Simulation summary

the reaction H2* → 2 H* on Mo(110) precovered with 4.5 N(CH3)2 per nm², 1.12 nm² cell | harmonic transition-state theory on optB88-vdW//rev-vdW-DF2 (remark: the same calculation in rev-vdW-DF2 missed its lab check on clean surfaces' barriers; it may split as it lands; the layer rearranges into a higher form than its reference, and a lower one may exist; no saddle, as the path falls straight to the products) | log10 k_fwd (s⁻¹) at 200 °C 9.8 | log10 k_fwd (s⁻¹) at 300 °C 9.8 | log10 k_fwd (s⁻¹) at 400 °C 9.8
sapphire (Al₂O₃), O-site N, charge 0, spin 1/2, about C2 symmetry, nucleus: N with 4 Al at 1.89 to 2.02 Å, part of the defect and with the most spin | DFT-HSE06 | isotropic ¹⁴N hfcc 19.0 MHz | b(¹⁴N) in A∥ = a + 2b 38.3 MHz | ¹⁴N nuclear quadrupole coupling constant 6.20 MHz | EFG asymmetry (Vxx − Vyy)/Vzz 0.08 | integrated spin magnetization in the atom's Voronoi volume 0.817 electrons | integrated s spin density inside the atomic PAW sphere 0.017 electrons
SiO2 on Si0.75Ge0.25(001) strained to Si, O atom (bonded to 1 H at 0.97 Å and 2 Si at 1.73 to 1.89 Å; bonded to the added H; 0.9 Å into the amorphous SiO2 from the interface) at interstitial H (charge +1; 1.4 Å into the amorphous SiO2 from the interface) in a stack | r2SCAN ΔSCF on HSE06 geometries (remark: atoms' shifts narrowly missed their lab check; one small model of the interface; the alloy is an ordered stand-in; a final state kept from drawing electrons into an empty level) | O 1s BE shift (reference: mean peak position inside the amorphous SiO₂, defect absent) 2.34 eV
alpha-quartz SiO₂, O–C defect pair (Oᵢ–C_Si), charge 0, atom: C with 4 O at 1.38 to 1.41 Å, part of the defect | r2SCAN ΔSCF (remark: such values missed their lab check) | C 1s core-level shift with respect to C_Si in the 0 charge state -0.53 eV | initial-state term of ΔEB(C 1s) (reference: C on the Si site, defect charge 0) -0.44 eV | core-hole screening contribution to the C 1s binding-energy shift with respect to substitutional C_Si with charge 0 -0.09 eV
gaseous HfCl3(NSi2H6)⁻, doublet, anion of: trichloro(disilylamido)hafnium | ωB97X-D3(BJ) | charge on the Hf atom from Hirshfeld population analysis (HPA) 0.42 e | least positive Hirshfeld charge at a single Cl center -0.34 e | highest Hirshfeld charge on any Cl atom -0.30 e | Hirshfeld charge on the disilylamido ligand -0.49 e | Hirshfeld spin population ρ_spin(Hf) 0.82 | min. Hirshfeld spin on one Cl atom 0.03
the gas-phase dissociative ionization e⁻ + Mg(NH2) → Mg⁺ + NH2 + 2 e⁻ | B2GP-PLYP-D3(BJ)//ωB97X-D3(BJ) (remark: not checked against measurements) | thermochemical threshold at 0 K 9.48 eV
wurtzite AlN with 33.3% Sb on the cation sublattice, zero stress, one Al₃₂Sb₁₆N₄₈ special quasirandom structure (SQS) | DFT-PBEsol (remark: not checked against measurements) | a-axis length 3.276 Å | lattice parameter c 5.338 Å
gaseous SiOI2, name: diiodooxosilicon | ωB97M-V//ωB97X-D3(BJ) (remark: not checked against measurements) | vertical electron affinity 0.85 eV | EA_ad 2.17 eV | vertical electron detachment energy of the anion 3.10 eV
bimolecular gas-phase exchange Rh(CH₂CHCH₂)(CO)₂ + SiH₂Cl₂ → RhCl(CO)₂ + SiH₂ClCH₂CHCH₂ | r2SCAN-D4//ωB97X-D3(BJ) (remark: not checked against measurements) | H(TS) − ΣH(isolated starting reactants) at 298 K for step 1 of 2 on the singlet path 81.7 kJ mol⁻¹
Si-N bond scission by aqueous H₃PO₄ in SiF₃-NHSiH₃ (a model cluster for Si3N4), 3 extra explicit H2O, [etchant] = 1 M, associative pathway | ωB97M-V/SMD//B3LYP-D4 (remark: this method missed its lab check; ωB97M-V's Si-N barriers are far below those from measured etch rates) | gas-phase electronic contribution to the activation free energy at 25 °C 60.3 kJ mol⁻¹ | solvation part of ΔG_act (continuum model, T = 25 °C) 9.4 kJ mol⁻¹ | ΔZPE term of the free-energy barrier ΔG‡ at 25 °C -16.2 kJ mol⁻¹ | finite-temperature enthalpy correction to the Gibbs free energy barrier (without ZPVE) at 25 °C 4.8 kJ mol⁻¹ | −TΔ‡S (25 °C) -14.4 kJ mol⁻¹
WCl5 adsorbed on bare cubic TaN(100), distorted, coverage 0.65 per nm², intact | rev-vdW-DF2 (remark: the same calculation in r2SCAN+rVV10 missed its lab check; the thin slab distorts; the surface is metastable, as it has a lower form) | binding energy to the surface (negative if bound) -6.53 eV
reaction RuH₂(PF₃)₄(g) + e⁻ → RuH(PF₃)₄⁺(g) + H(g) + 2e⁻ | PBE0-D3(BJ)//ωB97X-D3(BJ) (remark: not checked against measurements) | thermochemical threshold at 0 K 10.36 eV
Ta substituting for Ru at the Σ3 (112)[1-10] symmetric tilt grain boundary in CsCl-type RuAl, 2.29 solute atoms per nm² | LAK + Landauer transport (remark: the same calculation in r2SCAN missed its lab check on pure metals' clean boundaries; the solute changed the boundary's structure; may not be converged) | ΔRA relative to the clean boundary 0.414 fΩ m² | Sharvin-corrected specific resistance 1.11 fΩ m² | electron reflection coefficient R (mean) 60.3 % | areal Landauer conductance 0.5427 ×10¹⁵ S/m²
dicobalt hexacarbonyl tert-butylacetylene adsorbed on bare Co(0001), molecular adsorption, coverage 0.68 nm⁻² | vdW-DF2 (remark: the same calculation in r2SCAN+rVV10 missed its lab check) | binding energy to the surface (negative if bound) -1.08 eV
Al₅W in amorphous form, formed by rapid cooling of the melt | DFT-PBEsol (remark: a learned potential made the glass) | typical W–W nearest-neighbor distance 2.74 Å | typical nearest-neighbor distance dNN from W sites to Al atoms 2.61 Å | typical Al–Al nearest-neighbor distance 2.62 Å
FeAl (110) (Pm3̄m), 16.1 Å thick slab, relaxed (1×1) surface cell, cleaved between planes 2.01 Å apart, both surfaces terminated by Fe and Al, topmost Al atom | DFT-r2SCAN (remark: a lower, probably false magnetic state was set aside) | vertical shift from the bulk lattice site (positive towards the vacuum) 0.34 Å | in-plane displacement from the bulk position 2.46 Å | partial charge from Bader analysis 1.22 e | nearest Al–Fe separation 2.504 Å